We ran r2SCAN+rVV10 on a Cl atom (in Cl5Si2; bonded to Si; Cl-Si 2.07 Å; one of 4 alike) of reacted Si2Cl6 (split into Cl5Si2 (on Ge) and Cl (on Ge)) on bare Ge(100) slab with p(2×2) dimer buckling (θ = 0.78 nm⁻²) (remark: other products may be lower) and found that its perpendicular height above the outermost heavy atom of the adsorbate-free substrate is 1.4 Å. When an O atom (bonded to 2 Ga; 1.59 Å from the defect) at interstitial H (charge -1; as a hydroxyl; nearest metals Zn at 2.5 Å, Ga at 2.5 Å, Zn at 2.5 Å, Ga at 2.6 Å and Ga at 3.0 Å) in amorphous Ga-Zn oxide (Ga:Zn = 1:1) is calculated with LAK on r2SCAN geometries (remark: such values missed their lab check; a learned potential made the glass; metals trap two of the electrons; includes a lasting rearrangement of the glass), the ¹⁷O quadrupole coupling constant (C_Q) is -4.88 MHz. We ran BEEF-vdW on rev-vdW-DF2 geometries on an ordered monolayer of the alcohol C8H18O (R-OH → RO* + H*, R = octyl, H* on a surface anion) on bare anatase TiO2(101) (remark: not checked against measurements; a small difference, which magnifies errors; at one density or more, protons moved, so the layer isn't quite the equation's product) and found that its energy change per molecule added on taking the packing density from 2.58 to 3.45 per nm² (negative if energy is released) is -1.2 eV and its energy change per molecule added on taking the packing density from 3.45 to 5.17 per nm² (negative if energy is released) is -0.9 eV. When Nb on Ga's site in Ga3AlP4 in P-43m (an ordered alloy) is calculated with DD-RSH-CAM (remark: less sure for a partly filled d or f shell; a charge may not be stable), the (2+/+) double donor level above the valence band is 0.19 eV, the (2+/+) double donor level below the conduction band is 2.19 eV, the (0/-) acceptor level above the valence band is 2.27 eV and the (0/-) acceptor level below the conduction band is 0.10 eV. When an O atom (in C2H6InO; bonded to H and In, and to Zn of the surface) of the adsorbed product of the step O-InEt2* + H2O → O-InEt(OH)* + C2H6 (earlier: InEt3 binds at O-H and loses Et as C2H6) on hydroxyl-terminated wurtzite ZnO(0001) with bridging OH at a surface density of 5.6 nm⁻² (θ = 0.92 nm⁻²) is calculated with HSE06 ΔSCF on r2SCAN+rVV10 geometries (remark: not checked against measurements; the slab has an unscreened polarization field; the product may have lower forms), the O 1s binding energy shift relative to O bonded to 2 H in gas-phase H2O is -5.29 eV. When the gas-phase reaction Mo(OH)2Cl2 + H2O → Mo(OH)3Cl + HCl is calculated with transition-state theory with Eckart tunneling on r2SCAN-D4//ωB97X-D3(BJ) (remark: the same calculation in ωB97M-V missed its lab check on rates; overstated, as the saddle lies below the reactants), the log₁₀[k_∞(100 °C)/(cm³ molec⁻¹ s⁻¹)] is -14.2, the log₁₀[k_∞(200 °C)/(cm³ molec⁻¹ s⁻¹)] is -13.3, the log₁₀[k_∞(300 °C)/(cm³ molec⁻¹ s⁻¹)] is -12.9 and the log₁₀[k_∞(400 °C)/(cm³ molec⁻¹ s⁻¹)] is -12.8. We ran ωB97M-V/SMD//B3LYP-D4 on the first transition state in the aqueous cleavage of the Si-N bond of Si(OSiH3)2(NH2)-NHSiH3 (a cluster model of silicon oxynitride) by HF2⁻ with NH4⁺ (3 further explicit waters, etchant at 1 mol/L, its parts already together, associative path; at this point: Si-F forms) and found that its Si–N(leaving group) Wiberg bond index is 0.84, its IAO charge on the central Si atom is 1.86 e, its IAO charge q(N) of the leaving atom is -1.18 e and its Wiberg bond index of the forming Si–F bond is 0.14. We ran r2SCAN + T-matrix and Boltzmann transport on interstitial P in cubic BAs in F-43m (charge +1, no free-carrier scattering, 1e20 defects/cm³) (remark: this method missed its lab check on dopants that give free carriers) and found that its defect contribution to the mean phonon scattering rate at 1.5 THz is 26 ns⁻¹, its defect contribution to the mean phonon scattering rate at 2 THz is 300 ns⁻¹, its defect contribution to the mean phonon scattering rate at 3 THz is 54 ns⁻¹, its defect contribution to the mean phonon scattering rate at 4 THz is 100 ns⁻¹, its defect contribution to the mean phonon scattering rate at 6 THz is 83 ns⁻¹ and its defect contribution to the mean phonon scattering rate at 8 THz is 76 ns⁻¹. We ran ωB97X-D3(BJ) on an intermediate along the gas-phase ligand metathesis RhCl3 + Al(N(CH3)2)3 → Rh(N(CH3)2)Cl2 + Al(N(CH3)2)2Cl (singlet state, after bond formation but before bond cleavage) and found that its length of the additional Rh-N bond between the two reactants is 2.15 Å, its Rh-N MBO (additional reactant–reactant bond) is 0.50 and its Hirshfeld charge of the first reactant fragment is -0.29 e. When an extra Ag atom in phosphosilicate glass with one P to eight Si (ground-state site in each structural model, averaged over models) is calculated with PBEsol on r2SCAN geometries (remark: not checked against measurements; the glass is a bond-switching model; charge or spin leaves the guest in some cells; inside a band), the (2+/+) double donor level above the valence band is -0.86 eV. We ran LC-ωPBE-D3(BJ)/SMD//B3LYP-D4 on Si–C bond breaking by HF molecules in aqueous solution for SiF3–CH2F, a cluster model of an unexposed or plasma-treated low-k dielectric film (3 extra explicit H2O, [etchant] = 1 M, associative pathway) (remark: this method missed its lab check) and found that its Δ‡G at 25 °C (greatest increase from the reactants or any preceding local minimum, counting those off the path) is 130.4 kJ/mol and its log₁₀(k_TST/s⁻¹) per bond (25 °C, [etchant] = 1 M) is -10.0. We ran r2SCAN+rVV10//rev-vdW-DF2 on N2H4* → NH2NH* + H* on Mo(321) precovered with 12.6 NH/nm² (periodic surface cell of 1.11 square nanometres) (remark: the same calculation in rev-vdW-DF2 missed its lab check on clean surfaces' barriers) and found that its transition-state energy relative to the adsorbed reactant is 0.58 eV, its reverse barrier referenced to the products adsorbed separately is 1.93 eV and its transition-state energy relative to that on the clean surface, both referenced to the gas phase is 0.74 eV. We ran r²SCAN on a Ga atom (bonded to 4 O; to 5 O without the defect; 3.31 Å from the defect) at an O vacancy with two H 3.9 and 4.1 Å away (charge 0; as two H on metals; the missing O was bonded to 3 Ga; the metals nearest to the vacant site are Ga at 2.1 Å, Ga at 2.1 Å, Ga at 2.8 Å, Ga at 2.9 Å and Ga at 2.9 Å) in amorphous In-Ga oxide (In:Ga = 1:5) (remark: such values missed their lab check; a learned potential made the glass; includes a lasting rearrangement of the glass) and found that its NQCC C_Q for Ga-71 is 19.4 MHz and its asymmetry parameter η of the electric field gradient tensor is 0.51. We ran rev-vdW-DF2 on r2SCAN+rVV10 geometries on the reaction Si-O + HBr → Si-Br + H-O of one molecule with one Si-O bond in amorphous phase of La2Si2O7 (attack at the Si of one SiO4 unit, 1.66 Å bond taken as typical, leaving O shared by 2 Si with a bridging angle of 118°) (remark: not checked against measurements; a learned potential made the glass; other bonds change too; the search is unsure in glasses with a metal) and found that its encounter complex energy relative to the infinitely separated molecule and glass is 2.02 eV. When the calcium-zinc pair (Ca(Al)–Zn(Al)) in wurtzite aluminum nitride in P63mc (charge -1, spin 1/2, about Cs symmetry, nucleus: Zn with 4 N at 1.99 to 2.03 Å, part of the defect, 2.03 Å from the atom with the most spin) is calculated with HSE06, the ⁶⁷Zn quadrupolar coupling constant C_Q is 16.8 MHz, the η_Q is 0.30, the spin density integrated over the atom's Voronoi cell is 0.013 electrons, the PAW-sphere s spin population of the atom is -0.005 electrons, the integrated p spin density inside the atomic PAW sphere is -0.004 electrons and the d-projected spin magnetization within the atom's PAW sphere is 0.024 electrons. We ran DD-r2SCAN on a substitutional chlorine impurity in diamond (carbon) (overall spin moment 2 μB when the defect charge is +1, 3 μB when it is 0) (remark: the spin is unsure; such values missed their lab check) and found that its lattice relaxation energy in charge state +1, starting from the relaxed structure of charge state 0 is 0.77 eV, its S (q = +1, from the q = 0 geometry) is 12, its effective harmonic phonon energy of the q = +1 potential energy curve in the +1/0 configuration coordinate diagram is 64 meV, its lattice relaxation energy in charge state 0, starting from the relaxed structure of charge state +1 is 0.84 eV, its S (q = 0, from the q = +1 geometry) is 13 and its effective harmonic phonon energy of the q = 0 potential energy curve in the +1/0 configuration coordinate diagram is 66 meV.